First-principles data

crystal; space group; system; theory; remark; shortest O-V distance [Å]; distance of O from the nearest ideal V site [Å]; length of O's hop [Å]
V; Im-3m; O(i) migration, O in 4-fold V coordination at the rate-determining saddle point for three-dimensional diffusion; DFT (r2SCAN); run without spin, though r2SCAN would give the crystal moments; 1.90; 1.67; 1.49